Formula & Symmetry & Method & Remark & net spin moment [μB per atom] \\
\hline
CsC8 & P6/mmm & DFT (r2SCAN) & - & 0.00 \\
rhombohedral NdAlF6 & #148 & DFT (r2SCAN) & 4f moments left out & 0.00 \\
orthorhombic LiAl2TaW2N6 & #36 & DFT (r2SCAN) & - & 0.00 \\
AgCO2 & P21/c & DFT (r2SCAN) & - & 0.00 \\
tetragonal Ba3Zr2Se2S5 & #136 & DFT (r2SCAN) & - & 0.00 \\
hexagonal KRh3O6 & #176 & DFT (r2SCAN) & the magnetic order is undecided & 0.07 \\
arsenopyrite-type FeSbS & - & rev-vdW-DF2 & - & 0.00 \\
monoclinic PdCu3Zn2 & #12 & DFT (r2SCAN) & - & 0.00 \\
trigonal Ba3MgZn2O6 & #151 & DFT (r2SCAN) & - & 0.00 \\
orthorhombic La2PbBi & #59 & r2SCAN+rVV10 & - & 0.00 \\
monoclinic CuSc15Ge8Se32 & #12 & r2SCAN+rVV10 & - & 0.00 \\
Nd2Si3O9 & P63/mcm & DFT (r2SCAN) & 4f moments left out & 0.00 \\
W3Ge & Cmcm & DFT (r2SCAN) & - & 0.00 \\
tetragonal ThAl4C4 & #79 & DFT (r2SCAN) & - & 0.00 \\
orthorhombic LiCa3Fe12Ti16O48 & #42 & r2SCAN+U & the magnetic order is undecided & 0.29 \\
hexagonal ZrNi5 & #186 & DFT (r2SCAN) & - & 0.33 \\